First-principles data

rev-vdW-DF2 gives gaseous Ga(C8H19N2)Cl2 (C8H19N2 has SMILES CN(C)CC[N-]C(C)(C)C) (from the crystal with space group P21, 2 formula units per primitive cell, hypothetical packing copied from the Al analogue) a dipole moment magnitude of 6.04 D, a mean bond length ⟨d(Ga–Cl)⟩ of 2.186 Å and a mean bond length ⟨d(Ga–N)⟩ of 1.984 Å.
r2SCAN+rVV10 gives the reaction Al* + 3 F* + en(g) → Al vacancy + AlF3(en)(g) (en = ethylenediamine) at a top Al atom (originally bonded to 5 F) on α-AlF3(01-12) at its fivefold-coordinated site (surface unit cell of 1.92 nm²) (remark: not checked against measurements) a ΔE_rxn per atom removed (overall reaction) of 3.50 eV.
CCSD(T)//PBE0-D3(BJ) gives the gas-phase reaction SiH(NMe2)3 + H2O → SiH(NMe2)2(OH) + HNMe2 (remark: not checked against measurements; the barrier from the reactants' complex may be much higher) an enthalpy of activation, ΔH‡, at T = 298 K for a single step, with separated reactants as the zero of enthalpy of 69.8 kJ/mol.
scalar-relativistic MP2 gives an isolated pair of neutral Cu and Pb atoms (lowest electronic state found, relative to the separate atoms) (remark: not checked against measurements; lacks spin-orbit coupling, which matters here) a pair potential V(r) at r = 1 Å of 199.2 eV, a pair potential V(r) at r = 1.1 Å of 124.9 eV, a pair potential V(r) at r = 1.2 Å of 78.00 eV, a pair potential V(r) at r = 1.3 Å of 48.81 eV, a pair potential V(r) at r = 1.4 Å of 30.49 eV and a pair potential V(r) at r = 1.5 Å of 18.85 eV.
hybrid DFT (HSE06) gives C on N's site next to P on Si's site in beta-Si3N4 [P63/m] (charge +1, spin 1/2, on the N site with 3 Si at a mean 1.73 Å, about Cs symmetry, nucleus: C with 1 P at 1.74 Å and 2 Si at 1.84 to 1.85 Å, part of the defect and with the most spin) a smallest-magnitude principal value of the ¹³C hyperfine tensor of 1.61 MHz, an A(¹³C) principal value (second largest in magnitude) of 1.75 MHz, a ¹³C hyperfine principal value A_zz (largest in magnitude) of 198 MHz and a core-polarization correction to the ¹³C Fermi-contact hyperfine coupling of -75.4 MHz.
harmonic transition-state theory on optB88-vdW//rev-vdW-DF2 predicts that CH3CH2OH* → CH2CH2OH* + H* on ethylbenzene-precovered Ru(0001) (1.3 molecules/nm²) (1.59 nm² cell, PhEt: ethylbenzene) (remark: the same calculation in rev-vdW-DF2 missed its lab check on clean surfaces' barriers) has a log10 of the rate constant of the forward reaction in s⁻¹ at 200 °C of 3.7, a log10 of the rate constant of the forward reaction in s⁻¹ at 300 °C of 5.2, a log10 of the rate constant of the forward reaction in s⁻¹ at 400 °C of 6.3 and a log10 of the reverse rate constant in s⁻¹ at 300 °C, per site at unit coverages of 5.3.
r2SCAN on r2SCAN+rVV10 geometries gives pristine p(2×2)-reconstructed Ge(100) with buckled dimers a surface-normal component of the clamped-ion dielectric tensor at the center of a thin slab of 16.5.
r2SCAN+rVV10//rev-vdW-DF2 predicts that the dissociation of adsorbed Al(N(CH3)2)F2 into adsorbed Al(N(CH3)2)F and F on Al/Co-terminated CoAl(110) (remark: this method puts whole depositions too far uphill; the slab's lower magnetic state isn't used) has a reaction energy E_rxn, non-interacting separate adsorbates of 0.60 eV.
CCSD(T)//ωB97X-D3(BJ) gives gaseous NiCl (name: nickel monochloride) (remark: not checked against measurements; not a one-electron transition, so may not be a spectrum's first strong band) an ionization energy without geometry relaxation of 9.24 eV and a vertical first electron affinity of 1.41 eV.
PBE0-D3(BJ)//ωB97X-D3(BJ) gives gaseous AlCl2(NH2) (name: amidodichloroaluminium) an ionization energy without geometry relaxation of 10.32 eV.
LAK gives Be3Nb [R-3m] (r2SCAN-relaxed structure) a (ρ₀λ)_a, constant mean free path of 17.7 ×10⁻¹⁶ Ω m², a ρ₀λ product along c (constant mean free path approximation) of 24.1 ×10⁻¹⁶ Ω m² and a product of bulk resistivity and electron mean free path ρ_0λ (constant λ, conductivity averaged over directions) of 19.4 ×10⁻¹⁶ Ω m².
optB88-vdW//r2SCAN+rVV10 predicts that the reaction O-H* + MoO2Cl2 → O-MoO2Cl* + HCl at a full inhibitor layer of (dimethylamino)trimethylsilane (bound by SiMe3(NMe2) + H* → SiC3H9* + C2H7N; 2.7 per nm²), less one molecule per cell, on amorphous Al2O3 with 7.2 OH per nm² (1.11 nm² cell) (remark: not checked against measurements; one patch of a glass that a learned potential made; the slab has a lower form) has a saddle-point energy relative to the isolated reactants of -0.80 eV, a ΔE‡ (from the adsorbed state) of 0.68 eV, an energy of the adsorbed products relative to the separated reactants of -1.22 eV and a net reaction energy with reactants and products at infinite separation of -0.87 eV.
LAK on r2SCAN geometries gives an H atom (neighbours Ga at 1.54 Å (which has 4 O); nearest O at 2.46 and 2.53 Å) at interstitial H (charge -1; as H on metal; nearest metals Ga at 1.5 Å, Zn at 2.3 Å, Ga at 2.5 Å, Ga at 2.9 Å and Zn at 3.0 Å) in am-InGaZnO4 (remark: such values missed their lab check, which had only other elements; a learned potential made the glass; the structure isn't a minimum in HSE06; usually not the lowest form at this charge) a ²H C_Q of 0.082 MHz and a η_Q of 0.06.
DFT (r2SCAN) gives a Zn atom (bonded to 4 O; to 5 O without the defect; 3.59 Å from the defect) at an O vacancy holding one H (charge +1; as H on metal; the missing O was bonded to 1 Ga and 3 Zn; nearest metals Zn at 1.7 Å, Zn at 1.8 Å, Zn at 2.6 Å, Ga at 3.2 Å and Ga at 3.2 Å) in amorphous ternary oxide containing gallium and zinc in a mole ratio of 1 to 1 (remark: such values missed their lab check; a learned potential made the glass; includes a lasting rearrangement of the glass) a QCC C_Q for Zn-67 of 20.1 MHz and a η_Q of 0.49.
PBE0-D3(BJ) gives the gas-phase reaction BMe(OH)2 → B(OH)2 + Me (remark: not checked against measurements) a bond dissociation energy at 298 K (as an enthalpy) of 428.9 kJ/mol and a ΔrS(298 K, 1 bar) of 150 J/(mol K).
rev-vdW-DF2 predicts that CH3CH2C(C)O on the (321) surface of molybdenum (remark: this method missed its lab check) has a formation energy relative to CH4(g), H2O(g) and H2(g) of 1.64 eV.